Simulation summary

HSE06 ΔSCF on r2SCAN+rVV10 geometries gives a C atom (in CH3; bonded to 3 H, and to C of the surface) of reacted GaMe3 (split into C2H6Ga (on O) and C2H6 (with CH3 from the slab, with no bond to the surface)) on α-cristobalite SiO2(101) surface with 4.9 OCH3 groups per nm² (θ = 0.61 nm⁻²) (remark: not checked against measurements; other products may be lower) a C 1s core-level shift relative to C bonded to 3 H and Ga in gas-phase GaMe3 of -0.21 eV. HSE06 ΔSCF on r2SCAN+rVV10 geometries predicts that a C atom (bonded to H and 2 C, and to Hf of the surface) of intact adsorbed MgCp2 on monoclinic HfO2(-111) fluorinated to 18.3 F atoms/nm² (θ = 0.76 nm⁻²) (remark: not checked against measurements; the surface is metastable, as it has a lower form; partly dissociated, with a bond stretched by over 18%; a bond of the surface opens) has a C 1s BE shift from Cp2Mg vapor (reference atom: C bonded to H, 2 C and Mg) of 1.35 eV.